Calculated properties

We ran HSE on a vacancy–Mn defect pair (Vac_N–Mn_Ga) in hexagonal gallium nitride (charge -1, spin 2, about C1 symmetry, nucleus: Ga with 3 N at 1.97 to 2.02 Å, 2.76 Å from the atom with the most spin) (remark: may be spin-contaminated; the isotropic part lacks core polarization) and found that its isotropic ⁶⁹Ga hyperfine coupling a is -404 MHz and its axial ⁶⁹Ga hyperfine coupling b (A∥ = a + 2b) is -11.5 MHz.
When Hf on Ga's site in zinc-blende GaP (F-43m) (charge 0, spin 1/2, about D2 symmetry, nucleus: Ga with 4 P at 2.35 to 2.36 Å, 3.9 Å from the atom with the most spin, mean of 4 alike, the lower in isotropic coupling's size of 2 such) is calculated with DD-PBE0 on HSE06 geometries (remark: the isotropic part lacks core polarization), the isotropic ⁶⁹Ga hyperfine coupling a is 21.4 MHz and the axial ⁶⁹Ga hyperfine coupling b (A∥ = a + 2b) is 0.31 MHz.